Within HISS, intermetallic V5GaAl2(100) in I4/mmm (7.3 Å slab) (remark: doubtful: it includes the strain energy of another functional's geometry) is found to have a surface energy per unit area of 2.3 J m⁻².

Within r2SCAN, intermetallic Ti3NbRu4(110) in P4/mmm (10.8 Å slab) is found to have a surface energy per unit area of 2.6 J m⁻².

Within PBEsol, intermetallic TiAgAl2(100) in I-4m2 (7.8 Å slab) is found to have a surface energy per unit area of 1.8 J m⁻².

intermetallic WIrCo2(001) in Cmcm (8.3 Å slab) was studied in PBEsol, where its surface energy per unit area equals 3.0 J m⁻².

Ag2Te2Se(100) in C2/m (13.8 Å slab) was studied in r2SCAN (remark: doubtful: it includes the strain energy of another functional's geometry), where its surface energy per unit area equals 0.4 J m⁻².

The (010) face of Ti2VN3 (titanium vanadium nitride) in P21/m (8.8 Å slab) was studied in PBEsol, where its surface energy per unit area equals 2.7 J m⁻².

Within r2SCAN+rVV10, Ga2AlBAs4(010) in Cm (5.7 Å slab) is found to have a surface energy per unit area of 0.9 J m⁻².

Within PBEsol, the (10-10) surface of rhombohedral Ni3Se2 in R32 (5.1 Å film) is found to have a surface energy per unit area of 1.0 J m⁻².

intermetallic V4W3(101) in I4/mmm (9.1 Å slab) was studied in optB88-vdW (remark: doubtful: it includes the strain energy of another functional's geometry), where its surface energy per unit area equals 3.5 J m⁻².

The (11-20) surface of GaPbIO6 in P312 (5.2 Å film) was studied in PBEsol, where its surface energy per unit area equals 0.8 J m⁻².

Within SevenNet-l3i5 (machine-learned potential), the (001) face of Ti4GaS8 (titanium gallium sulfide) in F-43m (9.8 Å slab) is found to have a surface energy per unit area of 0.2 J m⁻².

Within vdW-DF3-opt1, ordered Cd0.8Zn0.2S0.2Te0.8(100) in Imm2 (6.7 Å slab) (remark: doubtful: it includes the strain energy of another functional's geometry) is found to have a surface energy per unit area of 0.4 J m⁻².